Calculated properties

formula & case & theory & length of the newly formed Mn-Si bond in the product [Å] \\
\hline
Si(100)-(2×1), with one H on each dimer atom & reaction Si-H* + MnCp2 → Si-Mn(C5H5)* + CpH (ligand exchange on a hydrogen-ended surface), 1.18 nm² cell & r2SCAN+rVV10 & 2.44 \\